DFT-PBEsol run on Nb2AsP in Imm2, +0.8% biaxial strain in the (001) plane finished: unit cell dimension a = 3.382 angstrom, lattice constant b = 3.429 angstrom, cell parameter along the c axis = 11.36 angstrom, density ρ = 7.356 g/cm3, mean nearest-neighbor separation = 2.549 angstrom, minimum first-shell distance around As = 2.598 angstrom
PBE+U run on O5 Tl6 V1 in I4mm finished: unit cell dimension a = 7.519 angstrom, cell parameter along the c axis = 11.62 angstrom